## Sr2Mg2SiGe (P4mm)
optPBE-vdW results
E<sub>form</sub>: -0.52 eV atom⁻¹